DFT results

Mg2CdZnO4 (P3m1), P3m1 configuration, 40% heteroatomic pairs by PET-OMat-S (machine-learned potential) -> volume per atom 13.4 Å^3/atom